r2SCAN gives neutral antisite Zr on the Bi sublattice ($\mathrm{Zr_{Bi}}$) (site 2 of 2) in Bi$_2$CaO$_6$Zr (R3, #146) (30-atom supercell, elemental reference states) a formation energy E$_f$ of -5.27 eV.

HSE06 gives a (10$\bar{1}$0) slab of EuHgPb (P6$_3$mc, #186) (4.3 Å thick) a spin polarization around the Fermi energy of 21.36 % and a maximum atom-resolved spin moment of 7.058 μ_B.

Measurements on undoped ZrSiO4 (body-centred tetragonal, I41/amd) find a band gap of 6.5 eV (approximate experimental value). DD-r2SCANH gives V substituting for Si in ZrSiO4 (I41/amd) (1 in 8) (remark: doubtful) a theoretical largest energy gap near the Fermi level of 3.999 eV.

LDA gives an Al-for-Pb substitution ($\mathrm{Al_{Pb}}$) (site 3 of 3) in Cd$_4$Pb$_3$S$_5$Se$_2$ (P1, #1) (1 out of 6) (remark: doubtful: it includes the strain energy of another functional's geometry) a ΔE$_{sub}$ of -0.02 eV.